Task: estimate the r2SCAN+rVV10 result for rhombohedral TaSb$_7$Se$_{13}$ (No. 160).
Answer: density 5.05 g/cm³, energy above competing phases 113 meV/atom and cohesive energy 3.27 eV/atom

Task: estimate the r2SCAN meta-GGA result for YScMnNiIr (Pmmm).
Answer: density 7.90 g/cm³, energy above competing phases 91 meV/atom, cohesive energy 5.17 eV/atom and states at Fermi level 0.72 per eV per atom

Task: estimate the r2SCAN+rVV10 result for orthorhombic InMg$_4$PSe$_4$ (No. 26).
Answer: density 3.57 g/cm³, energy above competing phases 27 meV/atom and cohesive energy 3.65 eV/atom

Q: What does r2SCAN meta-GGA give for PdSi6 (P21/m)?
A: The density is 3.44 g/cm³, the energy above competing phases is 73 meV/atom, the cohesive energy is 4.66 eV/atom and the states at Fermi level is 0.12 per eV per atom.